DFT results

SiOCH, modeled as methylated amorphous SiO2 with 2.8 Si-CH3 and 1.4 OH per nm², reaction O-H* + RuCpEt(CO)2 → O-RuEt(CO)2* + CpH (RuCpEt(CO)2 = dicarbonyl(cyclopentadienyl)(ethyl)ruthenium) at a full inhibitor layer of acetic acid (bound by AcOH + OH* → C2H3O2* + H2O; 0.7 per nm²), 1.45 nm² supercell, gas pressure 10 Pa by transition-state theory on rev-vdW-DF2//r2SCAN+rVV10 (remark: not checked against measurements; one patch of a glass that a learned potential made; the slab may have a lower form; with estimated vibrations) → log10 of the net rate per site in s⁻¹, ignoring competing reactions (150 °C) -18.7, log10 of the net rate per site in s⁻¹, ignoring competing reactions (250 °C) -14.5, log10 of the net rate per site in s⁻¹, ignoring competing reactions (350 °C) -11.8